Simulation summary

compound & symmetry & method & work of adhesion to Ru(0001) by r2SCAN [J/m²] \\
\hline
Zr5MoZn4 & P4/mmm & r2SCAN & 3.42 \\